DFT results

W2MoSi6 in C222; DFT (PBE); mean atomic volume 13.6 Å³/atom